[rev-vdW-DF2] Ti in place of one Ni atom 4.3 Å below the Al-terminated NiAl(100) surface: vertical offset of Ti above the highest atoms of the clean substrate = -4.17 Å, distance of Ti from the ideal lattice position = 0.14 Å, distance between Ti and the closest Ni atom = 2.63 Å, distance between Ti and the closest Al atom = 2.63 Å, net charge on titanium (Bader partitioning) = 0.82 e, maximum host-atom displacement Δr_max = 0.30 Å